DFT results

(11-24) hexagonal ordered Sc2In0.5Ga0.5 surface (P-6m2, No. 187) | r²SCAN | E_vac − EF 3.7 eV
orthorhombic S4SiZn2 (Pnma, No. 62), P substituting for S | r2SCAN, against HSE06's band edges | defect donor level below the conduction band edge 2.89 eV | dopant acceptor ionization energy EA − EV 1.54 eV | ionisation energy of the defect's deepest level with respect to the closer band edge 1.54 eV